First-principles data

4H-SiC (P63mc), F on C's site next to Sc on Si's site, 4H polytype, charge +1, spin 1/2, on the hexagonal site of C and the quasi-cubic site of Si, about Cs symmetry, nucleus: C with 4 Si at 1.85 to 1.91 Å and 1 Sc at 2.94 Å, 1.85 Å from the atom with the most spin by r²SCAN on HSE06 geometries (remark: in a test radical the isotropic part was over 25% off the all-electron value) -> carbon-13 contact hyperfine coupling 35.1 MHz, dipolar ¹³C hyperfine coupling constant T (A∥ = a_iso + 2T) 7.41 MHz